DFT results

compound & space group & method & result \\
\hline
hexagonal MgPd2Al3 & P6/mmm & r2SCAN meta-GGA & absorption of a small sphere in water (400 to 700 nm) 21 μm²/μm³; absorption of a small sphere in water (700 to 1350 nm) 3.2 μm²/μm³ \\
cubic Ca4Pd7Au6 & Im-3m & r2SCAN meta-GGA & bulk modulus 103 GPa \\
tetragonal BaMnCl4 & I41/amd & r2SCAN+U+rVV10 & electron density of states mass 1.7 m_e; effective density of conduction states at 300 K 5.8e+19 per cm³; distance to the next conduction band of its spin 0.04 eV; hole mass 4.4 m_e; hole density of states mass 12 m_e; effective density of valence states at 300 K 1e+21 per cm³ \\
LiMnPaS4 & Imma & r2SCAN meta-GGA & electron mass (along b) 3.2 m_e; electron mass (along a) 7.2 m_e \\
orthorhombic Ca2NiRhSn4 & Amm2 & r2SCAN meta-GGA & permittivity at 633 nm (ε1) 1.6; permittivity at 633 nm (ε2) 15 \\
monoclinic EuTiO3Br & C2/m & HSE06 hybrid DFT & calculated least direct gap 2.62 eV \\
monoclinic NiCu8Au2 & C2/m & r2SCAN meta-GGA & permittivity at 633 nm (ε1) -12; permittivity at 633 nm (ε2) 13 \\
rhombohedral Ta2Mn3Os & R-3m & r2SCAN meta-GGA & mean Bader basin volume (Ta) 15.2 Å³; mean Bader basin volume (Mn) 11.9 Å³; mean Bader basin volume (Os) 20.1 Å³ \\
cubic TaMn4Pt & F-43m & r2SCAN meta-GGA & nearest neighbours (Mn–Mn) 2.41 Å; nearest neighbours (Mn–Pt) 2.86 Å; nearest neighbours (Ta–Mn) 2.86 Å \\
cubic Ac2ScGaO6 & Fm-3m & HSE06 hybrid DFT & calculated least direct gap 5.24 eV; calculated band gap with spin-orbit coupling 5.18 eV; calculated least direct gap with spin-orbit coupling 5.18 eV \\
orthorhombic Ag3Au & Pmmn & r2SCAN meta-GGA & absorption of a small sphere in water (400 to 700 nm) 43 μm²/μm³; absorption of a small sphere in water (700 to 1350 nm) 0.84 μm²/μm³ \\
rhombohedral Y2PS & R-3m & r2SCAN meta-GGA & interband ε2 (0.5 eV) 0.57; interband ε2 (0.75 eV) 5.0; interband ε2 (1 eV) 2.1; interband ε2 (1.25 eV) 1.1; interband ε2 (1.5 eV) 0.64; interband ε2 (2 eV) 0.42 \\